DFT results

crystal & case & functional & remark & Fermi level above the 4H-SiC VBM at which charge states 0 and -2 have equal formation energy [eV] \\
\hline
interstitial C near the interface between nitrided SiO2 and the polar faces of 4H-SiC & 2.2 Å into the amorphous SiO2 from interface 2, the C face, (000-1), of 4H-SiC against nitrided SiO2, bonded to 1 O + 1 Si at charge +2, bonded to 1 O + 2 Si at charge -2 & HISS & one site in one model; includes a wider rearrangement of the stack; its rebonding leaves an atom further out short of a bond; the defect moves or rebonds away from this site; not converged with the cell's size; the same calculation in HSE06 missed its lab check & 3.64 \\